| crystal | space group | method | bulk modulus [GPa] |
|---|---|---|---|
| ScZn2Ge | #123 | DFT-PBEsol | 92 |
| YCu3P | P4mm | DFT-PBEsol | 129 |
| Ge2BiSbSe6 | #146 | MACE-MPA-0+D3(BJ) (machine-learned potential) | 22 |
| Pd4Ni | #139 | DFT-r2SCAN | 186 |